Computed values

## PbTa2O6 (space group P-31m)
HSE06 hybrid DFT results
theoretical minimum direct energy gap: 4.42 eV